Simulation summary

A (110)-oriented surface of Sr-Tl compound SrTl (space group Pm-3m) (film thickness 17.0 Å) was studied in r²SCAN+D3(BJ), where its electronic density of states near the Fermi level (within about 0.2 eV) equals 0.641 states/eV per atom.
Mg substituting for Ca in tetragonal CaWO4 (doped with 25% magnesium) was studied in DD-RSH-CAM, where its calculated max. energy gap near EF equals 7.282 eV and its calculated energy gap between occupied and unoccupied states equals 7.282 eV.
Within MS0, a (100)-oriented surface of TaVSi (tantalum vanadium silicide) (space group P4/nmm) (film thickness 8.8 Å) is found to have an electronic density of states near the Fermi level (within about 0.2 eV) of 0.647 states/eV per atom.
ZnSb2 (zinc antimonide) (space group P43212) was studied in EV93, where its calculated electronic band gap equals 1.01 eV.
Within r²SCAN, the (010) surface of Y6C2PS3 (space group C2/m) (5.6 Å film) is found to have an electronic density of states near the Fermi level (within about 0.2 eV) of 0.271 states/eV per atom.
Within r²SCAN, Fe substituting for Co in Y5Co2Pt (space group Fmmm) (1 in 8) is found to have an electronic density of states near the Fermi level (within about 0.4 eV) of 0.849 states/eV per atom.
Within r²SCAN, a (010)-oriented surface of NbPdSi (niobium palladium silicide) (space group Pnma) (film thickness 5.6 Å) is found to have an average distance from each atom to its closest neighbor of 2.487 Å, a height difference between the highest and lowest nuclei in the film of 3.980 Å and a closest atom–atom distance of 2.416 Å.
Bi substituting for Cu (site 1 of 2) in BaCu3O4 (barium copper oxide) (space group Cmmm) (doped with 16.7% bismuth) was studied in r²SCAN, where its electronic density of states near the Fermi level (within about 0.4 eV) equals 0.193 states/eV per atom, its spin polarization around the Fermi energy equals -65.15 %, its net μ_spin per cell equals 2 Bohr magnetons and its max. atomic spin moment ms equals 0.523 Bohr magnetons.